ZrTiPdIn (P4mm) / WC (remark: doubtful: it includes the strain energy of another functional's geometry) / E<sub>f</sub>: -0.43 eV/atom
Ac4Se2TeSH4 (C2/m) / r2SCAN / volume: 22.6 Å3/atom
(100) CaPd<sub>2</sub>PAs surface (I4mm), 4.2 Å thick film / r2SCAN / electron work function: 3.90 eV
CdCl2-type nickel(IV) oxide, atomically thin sheet, 2-layer / r2SCAN+D3(BJ) / electron affinity: 7.02 eV
Ti4CoPd (P4/mmm), (110) surface, 8.5 Å film / MACE-MPA-0 (machine-learned potential) / specific surface energy: 1.83 J/m^2
Al<sub>6</sub>BP<sub>7</sub> (R3m), neutral Al vacancy (site 5 of 6), 56-atom simulation cell / PBEsol / highest spin magnetic moment among all atomic sites: 0.265 Bohr magnetons
Rb<sub>2</sub>NiS<sub>2</sub>, (010)-oriented film, thickness: approx. 11 Å, indexing: ordered cell, substitution: O for outermost S / HSE06 / calculated energy band gap: 1.00 eV
BaMg<sub>2</sub>P<sub>2</sub> (I4/mmm), Si-for-P substitution, 1 in every 18 substituted / optB88-vdW (remark: doubtful: it includes the strain energy of another functional's geometry) / substitutional energy: 2.50 eV
InAlS<sub>3</sub> (Cmc2<sub>1</sub>), atomically thin sheet, 2-layer / HSE06+D3 / ionisation energy: 7.58 eV
(010) LaAuIn surface (Pnma), 9.6 Å thick film / r2SCAN / ionisation energy: 3.57 eV
RbSiH3 (P21/m), (001) surface, 13.2 Å film / r2SCAN / specific surface energy: 0.19 J/m^2
Au2Bi3 (P63/mmc), (0001) surface, 6.7 Å film / rMGGAC / electron work function: 4.50 eV
CsLa<sub>2</sub>CuSe<sub>4</sub> (Cmcm), neutral native La interstitial, 32-atom supercell, elemental reference states / r2SCAN / E<sub>form</sub>: 1.75 eV
AgNi<sub>2</sub>VS<sub>4</sub> (P-42m) / HSE06 / highest spin magnetic moment among all atomic sites: 0.944 Bohr magnetons
TiAuAl (P-6m2) / HSE06 / DOS within ~0.2 eV of E<sub>F</sub>: 0.470 states/eV per atom / ⟨v<sub>F</sub>⟩: 4.666 10⁵ m/s
La2Pt2Pd4B (I4/mmm) / rev-vdW-DF2 / DOS within ~0.4 eV of E<sub>F</sub>: 0.349 states/eV per atom
Mo<sub>2</sub>Ir<sub>5</sub>Pt (Amm2), neutral Pt-on-Ir antisite (site 3 of 3), 32-atom supercell, elemental reference states / r2SCAN / E<sub>form</sub>: 0.25 eV
(100) CaLa<sub>2</sub>Ru surface (C2/m), 6.3 Å thick film / HSE12 (remark: doubtful) / calculated energy band gap: 0.21 eV
La<sub>3</sub>MoO<sub>6</sub> (R-3), neutral H interstitial defect, 40-atom supercell, elemental reference states / HSE06 (remark: not the ground state; doubtful: two programs disagree under PBEsol) / E<sub>form</sub>: 0.46 eV
YbNi<sub>2</sub>Si<sub>2</sub> (I4/mmm), neutral Yb vacancy, 25-atom supercell, elemental reference states / r2SCAN / E<sub>form</sub>: 4.19 eV
HfZr<sub>5</sub>N<sub>6</sub> (P-6m2), Mo-for-Zr substitution (site 1 of 3), 1 in every 20 substituted / PET-OMAD-S (machine-learned potential) / substitutional energy: 2.95 eV
NbRh3 (Pm-3m), Si substituting for Rh, 4.17% Si / PBEsol / DOS within ~0.4 eV of E<sub>F</sub>: 0.565 states/eV per atom
InSbO<sub>3</sub>, atomically thin sheet / PBEsol / lattice parameter a: 5.398 Å / thickness between the outermost atoms: 4.180 Å
Hf<sub>2</sub>Ta<sub>2</sub>AlC<sub>3</sub> (P6<sub>3</sub>/mmc) / rSCAN / DOS within ~0.4 eV of E<sub>F</sub>: 0.241 states/eV per atom
scheelite hafnium germanate / AM05 / calculated largest E<sub>g</sub> near the Fermi energy: 4.319 eV / calculated E<sub>LUMO</sub> − E<sub>HOMO</sub>: 4.319 eV
NbMo3Al4 (I4mm) / r2SCAN+SOC / calculated energy band gap: 0.00 eV
Sr<sub>5</sub>AgO<sub>6</sub> (C2/m), neutral O vacancy (site 1 of 2), 36-atom supercell, elemental reference states / PBEsol / E<sub>form</sub>: 2.18 eV
Ti<sub>2</sub>CO, (110)-oriented film, ~8 Å thick / HISS / calculated energy band gap: 0.00 eV
(100) K<sub>2</sub>NaNbO<sub>4</sub> surface (I-4), 14.3 Å thick film / PBEsol / ionisation energy: 5.52 eV
(100) ThCr2Si2-type RbCo<sub>2</sub>Se<sub>2</sub> surface (I4/mmm), 7.6 Å thick film / PBEsol / specific surface energy: 0.59 J/m^2
In<sub>7</sub>GaP<sub>6</sub>Sb<sub>2</sub> (Cm), Ge-for-In substitution (site 4 of 5), 1 in every 14 substituted / PBEsol (remark: doubtful) / substitutional energy: 0.89 eV
CaScCu<sub>2</sub>Ge<sub>2</sub> (P-3m1), neutral Cu-on-Sc antisite, 24-atom supercell, elemental reference states / WC (remark: doubtful: it includes the strain energy of another functional's geometry) / E<sub>form</sub>: 2.81 eV